DFT results

## Zn2Ta in I4/mmm, no. 139
PBEsol results
DOS near EF (about ±0.2 eV): 0.294 states/eV per atom
mean Fermi velocity ⟨vF⟩: 6.902 10⁵ m/s
G_VRH: 71.17 GPa
Young's modulus (Voigt–Reuss–Hill average): 183.8 GPa
free-carrier plasma energy averaged over all directions: 5.304 eV
in-plane Drude plasma frequency: 6.062 eV

## AlTaNb in Imma, no. 74
PBEsol results
DOS near EF (about ±0.2 eV): 0.736 states/eV per atom
G_VRH: 90.66 GPa
Young's modulus (Voigt–Reuss–Hill average): 231.2 GPa
polycrystalline Poisson's ratio ν (Hill average): 0.275
longitudinal sound velocity vl (polycrystalline): 5.503 km/s
vt (polycrystal): 3.066 km/s